First-principles data

According to r2SCAN, Zn5Ni4Ag [P4/mmm] has a heat of formation of -0.20 eV/atom.